- monoclinic AsAuCsRb (P2₁/m): r2SCAN+rVV10 field gradient Vzz (Au) -53.5 ×10²¹ V/m², field gradient's asymmetry (Au) 0.01, quadrupole coupling size (Au) 708 MHz, highest NQR line (Au) 354 MHz
- hexagonal Ge₂IrLa₆ (P6̄2m): r2SCAN field gradient Vzz (Ir) 9.33 ×10²¹ V/m², field gradient's asymmetry (Ir) 0.00, quadrupole coupling size (Ir) 184 MHz, highest NQR line (Ir) 92.0 MHz
- monoclinic Au₂InPd₆ (C2/m): r2SCAN field gradient Vzz (Au) -4.96 ×10²¹ V/m², field gradient's asymmetry (Au) 0.03, quadrupole coupling size (Au) 65.7 MHz, highest NQR line (Au) 32.8 MHz
- orthorhombic BaIn₄Ir (Pmma): r2SCAN field gradient Vzz (Ir) -2.03 ×10²¹ V/m², field gradient's asymmetry (Ir) 0.86
- BaSrCa2Au (P4/mmm): r2SCAN field gradient Vzz (Au) 4.74 ×10²¹ V/m², field gradient's asymmetry (Au) 0.00, quadrupole coupling size (Au) 62.7 MHz, highest NQR line (Au) 31.4 MHz
- V3Ir3Pt2 (Immm): r2SCAN field gradient Vzz (Pt) -2.38 ×10²¹ V/m², field gradient's asymmetry (Pt) 0.35
- Na3Ir(NO2)6 (R-3m): r2SCAN field gradient Vzz (Ir) -0.96 ×10²¹ V/m², field gradient's asymmetry (Ir) 0.00, quadrupole coupling size (Ir) 18.9 MHz, highest NQR line (Ir) 9.47 MHz, field gradient's asymmetry (N) 0.23
- hexagonal Co₃PtSc₂ (P6₃/mmc): r2SCAN field gradient Vzz (Pt) -28.0 ×10²¹ V/m², field gradient's asymmetry (Pt) 0.00
- orthorhombic Al₃SiY₃ (Imm2): r2SCAN field gradient Vzz (Si) 1.11 ×10²¹ V/m²
- Ti3Ru2Au (P4/mmm): r2SCAN field gradient Vzz (Au) -2.56 ×10²¹ V/m², field gradient's asymmetry (Au) 0.00
- orthorhombic IrRh₂W (Cmcm): r2SCAN field gradient Vzz (Ir) -5.75 ×10²¹ V/m², field gradient's asymmetry (Ir) 0.33
- rhombohedral Al₇Au₃Ce (R3̄c): r2SCAN field gradient Vzz (Au) -7.10 ×10²¹ V/m², field gradient's asymmetry (Au) 0.68, quadrupole coupling size (Au) 93.9 MHz, highest NQR line (Au) 50.4 MHz
- triclinic Ag₂HgNpO₆ (P1̄): r2SCAN field gradient Vzz (Ag) 6.23 ×10²¹ V/m², field gradient Vzz (Hg) -67.7 ×10²¹ V/m², field gradient's asymmetry (Hg) 0.12, quadrupole coupling size (Hg) 633 MHz, highest NQR line (Hg) 317 MHz
- orthorhombic AuLa₄Zn (Pnma): r2SCAN field gradient Vzz (Au) -23.6 ×10²¹ V/m², field gradient's asymmetry (Au) 0.15, quadrupole coupling size (Au) 312 MHz, highest NQR line (Au) 157 MHz
- rhombohedral BaMg₂Zn (R3m): r2SCAN field gradient Vzz (Ba) -7.83 ×10²¹ V/m², field gradient's asymmetry (Ba) 0.00, quadrupole coupling size (Ba) 44.7 MHz, highest NQR line (Ba) 22.3 MHz, field gradient Vzz (Zn) 4.54 ×10²¹ V/m², field gradient's asymmetry (Zn) 0.00
- Co2AuSi4 (R-3m): r2SCAN field gradient Vzz (Au) -43.0 ×10²¹ V/m², field gradient's asymmetry (Au) 0.00, quadrupole coupling size (Au) 569 MHz, highest NQR line (Au) 284 MHz